Calculated properties

Task: estimate the MACE-MPA-0+D3(BJ) (machine-learned potential) result for Sr2SnO4 (space group Cmce) (-3% biaxial strain in the (100) plane).
Answer: strain-induced change in total energy 21.07 meV per atom and mean biaxial stress (tension positive) -7.779 GPa

Q: What does HSE06@PBE give for magnesite (MgCO3) (space group R-3c) (+1.5% biaxial strain in the (0001) plane, other dimensions held)?
A: The calculated lowest direct band-gap energy E_dir is 7.655 eV.